Within rev-vdW-DF2, the reaction Mo(PhMe)2* → Mo(PhMe)* + PhMe* on Mo(110) precovered with 1.1 PhMe per nm² (1.75 nm² cell) (remark: this method missed its lab check on clean surfaces' barriers; the barrier may be far too high, as the path may not begin at the reactant's lowest pose; the path may rise further; only an estimate, as no saddle converged) is found to have a forward barrier E_a,fwd, referenced to the adsorbed reactant of 1.10 eV.
the reaction SiH2Cl2* → SiHCl2* + H* on Ni-terminated δ-Ni2Si(100) (axes b < a < c) precovered with 5.7 Cl per nm² (1.05 nm² cell) was studied in RPBE//rev-vdW-DF2 (remark: the layer rearranges into a higher form than its reference, and a lower one may exist), where its forward barrier E_a,fwd, referenced to the adsorbed reactant equals 0.35 eV and its E_a of the reverse step, with the products adsorbed apart as the reference equals 0.44 eV.
the elementary step CHCCHCHCCH2C* + * → CCH2CCHCHCC* + H* on Ir(100) was studied in optB88-vdW//rev-vdW-DF2 (remark: the same calculation in rev-vdW-DF2 missed its lab check), where its forward barrier E_a,fwd, referenced to the adsorbed reactant equals 1.04 eV.
the reaction Rh(EtCp)* → Rh(cyclo[C(CHCH3)CHCHCHCH])* + H* on Rh(100) was studied in optB88-vdW//rev-vdW-DF2 (remark: the same calculation in rev-vdW-DF2 missed its lab check), where its forward barrier E_a,fwd, referenced to the adsorbed reactant equals 0.88 eV.
Within optB88-vdW//rev-vdW-DF2, the reaction Cu(hfac)(cod)* → Cu(CF3C(O)CC(CF3)O)(cod)* + H* on Al-terminated θ-CuAl2(001) precovered with 1.6 CH3CH(CH2)CH3 per nm² (1.83 nm² cell, cod: 1,5-cyclooctadiene, hfac: hexafluoroacetylacetonate) (remark: the same calculation in rev-vdW-DF2 missed its lab check on clean surfaces' barriers; the surface itself rearranges; an adsorbed state may be short-lived; it may split as it lands; the layer has a lower arrangement that the search missed; the layer rearranges into a lower form than its reference) is found to have a forward barrier E_a,fwd, referenced to the adsorbed reactant of 2.17 eV.
Within rev-vdW-DF2, the reaction SiClCH2CHCH2* → CH2CHCH2* + SiCl* on Co/Si-terminated CoSi2(110) (remark: this method missed its lab check; the surface itself rearranges) is found to have a forward barrier E_a,fwd, referenced to the adsorbed reactant of 1.10 eV.
Within r²SCAN+rVV10//rev-vdW-DF2, the reaction Zr(N(CH3)2)* → Zr(CH3NCH2)* + H* on Al-terminated D023-ZrAl3(110) (remark: the same calculation in rev-vdW-DF2 missed its lab check; the barrier may be too low, as DFT didn't follow the whole path) is found to have a forward barrier E_a,fwd, referenced to the adsorbed reactant of 0.76 eV.
Within rev-vdW-DF2, the reaction Ru(EtCp)2* → Ru(EtCp)* + (EtCp)* on Al-terminated RuAl(100) precovered with 4.3 C2H5 per nm² (1.61 nm² cell) (remark: this method missed its lab check on clean surfaces' barriers; the saddle has no imaginary mode on a rigid slab; DFT didn't follow the whole path) is found to have a forward barrier E_a,fwd, referenced to the adsorbed reactant of 2.66 eV and an apparent activation energy relative to the gas-phase reactant of 2.06 eV.
the reaction Rh(CH2CHCH2)(CO)2* → Rh(CH2CHCH)(CO)2* + H* on Si-terminated MnP-type RhSi(011) (axes b < a < c) precovered with 7.6 Cl per nm² (1.58 nm² cell) was studied in RPBE//rev-vdW-DF2 (remark: the layer rearranges into a higher form than its reference, and a lower one may exist; the barrier may be too low, as DFT didn't follow the whole path; the reactant is unbound in this method, so this means little), where its forward barrier E_a,fwd, referenced to the adsorbed reactant equals 0.82 eV.
Within RPBE//rev-vdW-DF2, BH2OC(CH3)(CHC(CH3)(O))* → acac* + BH2* on Ru(0001) (acac: acetylacetonate) (remark: a lower, chelated state may have been missed) is found to have a forward barrier E_a,fwd, referenced to the adsorbed reactant of 1.01 eV.
Within RPBE//rev-vdW-DF2, the dissociation of adsorbed Al(CH2CHCH2)Cl2 into adsorbed AlCl2 and CH2CHCH2 on the Al-terminated Ni2Al3(10-11) surface is found to have a forward barrier E_a,fwd, referenced to the adsorbed reactant of 0.41 eV and an apparent activation energy relative to the gas-phase reactant of -1.19 eV.
Within r²SCAN+rVV10//rev-vdW-DF2, SiH2Cl2* → SiHCl2* + H* on Ni/Si-terminated NiSi(111) with 1.7 preadsorbed CH2CHCH2 per nm² (1.16 nm² cell) (remark: the same calculation in rev-vdW-DF2 missed its lab check on clean surfaces' barriers; the saddle is mainly another motion than the bond's breaking) is found to have a forward barrier E_a,fwd, referenced to the adsorbed reactant of 0.09 eV, an E_a of the reverse step, with the products adsorbed apart as the reference of 1.57 eV, an apparent activation energy relative to the gas-phase reactant of -0.35 eV and a transition-state destabilization relative to the clean surface, both energies referenced to the gas (positive = less stable) of -0.09 eV.